Computed values

We ran DFT-HSE06 on tetragonal CuO4RbW in I-4 (ε_biax = -3% in the (001) plane) (remark: doubtful: two programs disagree under PBEsol) and found that its cell parameter along the c axis is 8.232 Å, its longest Rb–neighbour distance in the first coordination sphere is 3.410 Å and its out-of-plane strain ε_⊥ for the (001) orientation is 4.626 %.
When monoclinic AgCu3Si2Te8Zn2 in C2 (+1% biaxial strain in (010), no Poisson relaxation) is calculated with DFT-r2SCAN, the median optical excitation energy is 3.621 eV, the strain energy per atom is 1.909 meV atom⁻¹ and the mean in-plane stress (negative in compression) is 1.170 GPa.
When monoclinic BeCdHgS3 in Cm is calculated with PET-MAD-S 1.6 (machine-learned potential), the G_Hill is 25.43 GPa, the isotropic Young's modulus in the Voigt–Reuss–Hill (VRH) scheme is 67.83 GPa, the VRH Poisson's ratio is 0.334, the polycrystalline longitudinal sound velocity is 4.322 km s⁻¹, the transverse elastic wave velocity in the polycrystal is 2.159 km s⁻¹ and the Debye temperature (elastic) is 260.5 K.
When trigonal Ta4W5 in P-3m1 is calculated with SCAN, the V/N is 16.3 Å^3/atom.
We ran DFT-r2SCAN on BaVMnP2 in I-4m2 (-2.25% biaxial strain in the (001) plane, other dimensions held) (remark: doubtful) and found that its average DOS within approximately ±0.2 eV of the Fermi level is 0.397 states/eV per atom, its spin polarization near the Fermi level is -34.34 % and its maximum local spin moment is 2.859 Bohr magnetons.
We ran DFT (LDA) on hexagonal GeMn2 in P6_3/mmc (↑↓↑↓ spin stacking of (11-20) planes) and found that its net magnetic moment μ is 0.00 μ_B/atom.
When monoclinic F8Na3Ta in C2/c (+2% biaxial strain in (100), no Poisson relaxation) is calculated with DFT-PBEsol, the strain energy per atom is 2.033 meV atom⁻¹ and the mean in-plane stress (negative in compression) is 1.743 GPa.
We ran RPA@r2SCAN on NaTaO2 in P63/mmc (remark: doubtful: it includes the strain energy of another functional's geometry) and found that its ΔE_f is -2.43 eV/atom.
When KHCl2 in R-3m is calculated with RPA@r2SCAN, the total energy with respect to the P21/m structure is 30.44 meV atom⁻¹.
We ran DFT-PBEsol on trigonal PPd2Te3 in P-3m1 and found that its D_calc is 7.856 g cm⁻³, its average nearest-neighbour interatomic distance is 2.582 Å, its lattice parameter a is 7.895 Å, its cell parameter along the c axis is 4.907 Å and its average distance from the P site to its 3 nearest neighbors is 2.483 Å.
When hexagonal AlPdTi in P6_3/mmc is calculated with DFT-HSE06, the average DOS within approximately ±0.2 eV of the Fermi level is 0.457 states/eV per atom.
We ran r2SCAN+D3(BJ) on rhombohedral As3C3I3 in R-3c (3 GPa) and found that its directional harmonic mean hole mass ⟨1/m_h*⟩⁻¹ is 1.033 m0.
When trigonal S4Te4VW3 in P3m1 is calculated with rMS-RPBEl (remark: doubtful: it includes the strain energy of another functional's geometry), the ΔE_f is -0.21 eV/atom.
We ran PET-OMat-S (machine-learned potential) on cubic Ag4SnSr in F-43m and found that its V/N is 22.3 Å^3/atom.
We ran DFT-PBEsol on orthorhombic Ca2Se4Si in Cmmm and found that its bulk modulus B_0 is 43 GPa.
When orthorhombic AlO4W in Immm is calculated with PET-MAD-S 1.6 (machine-learned potential), the configurational energy (Cmmm ordering taken as zero) is 100.9 meV atom⁻¹.
We ran DFT-PBEsol on Mo3Pt5 in Cmmm and found that its V/N is 15.0 Å^3/atom.
We ran PET-MAD-S 1.6 (machine-learned potential) on hexagonal GaPt2SiZn4 in P-62m and found that its ΔE_f is -0.43 eV/atom.
We ran AM05 on tetragonal HfMn2Zn3 in P4/mmm and found that its average DOS within approximately ±0.4 eV of the Fermi level is 0.668 states/eV per atom and its maximum local spin moment is 3.190 Bohr magnetons.
We ran PET-OMAD-S (machine-learned potential) on orthorhombic Sb2SnSr2 in Immm and found that its ΔE_f is -0.79 eV/atom.
We ran BEEF-vdW on ZrTi5S8 in Cmmm (-1.5% uniaxial strain along [001]) and found that its average DOS within approximately ±0.4 eV of the Fermi level is 0.772 states/eV per atom.
When orthorhombic GeN4SiZr in Imma (ε_biax = -0.5% in the (001) plane) is calculated with DFT-HSE06, the theoretical VBM–CBM gap is 1.57 eV.
When monoclinic ordered Ge5Sn1.5Si0.5C in Cm (under uniaxial strain of +1.2% in the [010] direction) is calculated with SevenNet-l3i5 (machine-learned potential), the V/N is 22.5 Å^3/atom.
We ran DFT-HSE06 on orthorhombic Ca2MnSe3 in Cmcm (ferromagnetic configuration) and found that its maximum local spin moment is 4.399 Bohr magnetons.
We ran DFT-PBEsol on monoclinic Al2C3Hf2 in C2/m and found that its ΔE_f is -0.39 eV/atom.
When tetragonal SrTe3 in P-42_1m is calculated with DFT-PBEsol, the ΔE_f is -0.81 eV/atom.
We ran DFT-r2SCAN on orthorhombic ordered Zr0.75Ti0.25Se2 in Cmmm (under uniaxial strain of +3% in the [010] direction) and found that its strain energy per atom is 8.683 meV atom⁻¹ and its applied uniaxial stress (σ > 0 for tension) is 3.560 GPa.
We ran HSEsol on hexagonal AsHf6Sn2 in P-62m and found that its theoretical VBM–CBM gap is 0.00 eV.
We ran DFT-HSE06 on monoclinic Na2O4ScTi in P2/m (+2.4% biaxial strain in (001), no Poisson relaxation) and found that its maximum local spin moment is 0.871 Bohr magnetons.
We ran PET-OMat-S (machine-learned potential) on HfSi in Cmmm and found that its ΔE_f is -0.45 eV/atom. In the lab, HfSi (Pnma) shows a formation enthalpy of -142 kJ/mol (298 K).
When orthorhombic GaPd2Sc in Cmcm is calculated with HSE12s, the average DOS within approximately ±0.2 eV of the Fermi level is 0.372 states/eV per atom.
We ran DFT-r2SCAN on hexagonal Al9Mn2Sr in P6/mmm and found that its lattice parameter a is 8.093 Å, its cell parameter along the c axis is 3.865 Å, its D_calc is 3.336 g cm⁻³ and its average nearest-neighbour interatomic distance is 2.551 Å.